First-principles data

| crystal | space group | system | functional | minimum optical phonon frequency ω_min at the Γ point (imaginary modes negative) [cm⁻¹] |
|---|---|---|---|---|
| LiInSnO4 | Pmc21 | - | SevenNet-l3i5 (machine-learned potential) | 53.60 |
| rhombohedral Y2PbSnO6 | R32 | - | optB88-vdW | -172.0 |
| antiperovskite Ca3SnO | Pm-3m | +2.25% axial strain in the [001] direction | LDA | 114.9 |
| Si-II | - | -1% biaxial strain parallel to (001) | PET-OMAD-S (machine-learned potential) | 146.2 |